Calculated properties

Calculations on strontium copper oxide (SrCu₂O₂) [I4₁/amd, no. 141] with r2SCAN yield a net spin moment of 0.0 μB per atom.
With r2SCAN+rVV10, we obtain for Sc₃Se₃S [C2/m, no. 12] a net spin moment of 0.0 μB per atom.